Simulation summary

With r2SCAN ΔSCF on HSE06 geometries, we obtain for a Zr atom (bonded to 5 O at 1.97 to 2.26 Å and 1 H at 1.97 Å; bonded to the added H; 0.9 Å into the amorphous ZrO2 from the interface) at interstitial H (charge -1; 0.1 Å into the amorphous Al2O3 from the interface) in a stack of amorphous ZrO2 on amorphous Al2O3 (remark: atoms' shifts narrowly missed their lab check; one small model of the interface) a core-level Zr 3d binding-energy shift (relative to the mean line inside the amorphous ZrO2 without the defect) of -0.38 eV.
Calculations on a Zr atom (bonded to 6 O at 2.01 to 2.29 Å; 2.2 Å from the defect's centre; 3.7 Å into the orthorhombic Hf0.5Zr0.5O2 from the interface) at an O vacancy (charge +1; spin moment 1 μB; 3.0 Å into the orthorhombic Hf0.5Zr0.5O2 from the interface) in a stack of o-Hf0.5Zr0.5O2(100) on a-SiO2 with HSE06 ΔSCF (remark: atoms' shifts narrowly missed their lab check; one small model of the interface; the alloy is an ordered stand-in; the mean of any spin-split line; includes a move of the unpaired electrons, which photoemission may not show) yield a core-level Zr 3d binding-energy shift (relative to the same atom without the defect) of -0.86 eV.
With r2SCAN ΔSCF, we obtain for C on O's site next to Si on Zr's site in monoclinic ZrO2 [P21/c] (charge +2, on the O site with 3 Zr at 2.05 to 2.16 Å, atom: Zr with 6 O at 2.04 to 2.29 Å and 1 C at 2.44 Å, 2.2 Å from the defect) (remark: such values missed their lab check, which had only other elements) a core-level Zr 3d binding-energy shift (relative to the perfect crystal) of -0.18 eV, an initial-state part of the Zr 3d shift (relative to the perfect crystal) of 0.07 eV and a final-state (screening) part of the Zr 3d shift (relative to the perfect crystal) of -0.25 eV.
Calculations on a F substitutional on O adjacent to a H interstitial (F_O–H_i) in HfZrO4 [Pc, monoclinic] (polar orthorhombic phase, Hf and Zr in alternate (001) planes, charge -2, on the O site with 2 Zr at 2.04 to 2.16 Å and 1 Hf at 2.13 Å, atom: Zr with 1 H at 1.92 Å, 6 O at 2.16 to 2.88 Å and 1 F at 2.24 Å, 1.9 Å from the defect) with r2SCAN ΔSCF (remark: such values missed their lab check, which had only other elements) yield a core-level Zr 3d binding-energy shift (relative to the perfect crystal) of -1.96 eV, an initial-state part of the Zr 3d shift (relative to the perfect crystal) of -1.17 eV and a final-state (screening) part of the Zr 3d shift (relative to the perfect crystal) of -0.79 eV.